Simulation summary

- Ba2CaO2F2 in I4/mmm: r²SCAN shortest Ca–O distance 2.22 Å, shortest Ca–F distance 2.39 Å, shortest Ba–F distance 2.61 Å
- orthorhombic Br₃GeK in Pna2₁, No. 33: r2SCAN+rVV10 shortest Ge–Br distance 2.54 Å, shortest K–Br distance 3.26 Å
- BaZrZnAs3 in P21/m: r2SCAN+rVV10 shortest Zn–As distance 2.46 Å, shortest Zr–As distance 2.69 Å, shortest Ba–As distance 3.24 Å
- tetragonal Ge₂InO₈Pa in I4̄m2, No. 119: r²SCAN shortest Ge–O distance 1.74 Å, shortest In–O distance 2.20 Å, shortest Pa–O distance 2.20 Å
- monoclinic Ba₂Rh₂Sb in C2/c, No. 15: r2SCAN+rVV10 shortest Rh–Sb distance 2.68 Å, shortest Ba–Rh distance 3.20 Å
- orthorhombic NiPdRhZr in Pmmm, No. 47: r²SCAN shortest Ni–Pd distance 2.71 Å, shortest Zr–Rh distance 2.71 Å
- monoclinic MnRu₅ in Cm, No. 8: r²SCAN shortest Mn–Ru distance 2.61 Å, nearest-neighbour Ru–Ru distance 2.62 Å
- trigonal PdTe₂Zr in P3m1, No. 156: r2SCAN+rVV10 shortest Pd–Zr distance 2.70 Å, shortest Pd–Te distance 2.71 Å